DFT results

Formula  Space group  System  Method  Remark  Result
Al2 Au3  Pnma  (100) facet, 11.9 Å film  LDA  -  electronic DOS in a window of about ±0.2 eV centered on the Fermi energy 0.346 states/eV per atom
Au4 Sc1 V1  P4/mmm  -  HSE06  -  electronic DOS in a window of about ±0.2 eV centered on the Fermi energy 0.333 states/eV per atom; electron spin polarization in an energy window around EF 1.87 %; maximum site-projected spin moment 2.469 Bohr magnetons
Au4 Pt1 Y5  P4/mmm  (110) facet, 7.5 Å film  vdW-DF3-opt2  -  electronic DOS in a window of about ±0.2 eV centered on the Fermi energy 0.876 states/eV per atom
Ni2 Si2 Yb1  I4/mmm  -  optB86b-vdW  -  electronic DOS in a window of about ±0.2 eV centered on the Fermi energy 0.605 states/eV per atom
In1 Ti3  Pm-3m  (111) facet, 11.9 Å film  r2SCAN+SOC  -  electronic DOS in a window of about ±0.2 eV centered on the Fermi energy 1.410 states/eV per atom
B1 Pd6 Zn2  Fm-3m  (111) facet, 4.6 Å film  r2SCAN  doubtful  electronic DOS in a window of about ±0.2 eV centered on the Fermi energy 0.405 states/eV per atom
In1 La1 Ru1  P-62m  (10-10) facet, 12.9 Å film  r2SCAN  -  electronic DOS in a window of about ±0.2 eV centered on the Fermi energy 0.539 states/eV per atom
Ge2 Nb1 Si2 Ti1  C2  -  r2SCAN  -  electronic DOS in a window of about ±0.2 eV centered on the Fermi energy 0.276 states/eV per atom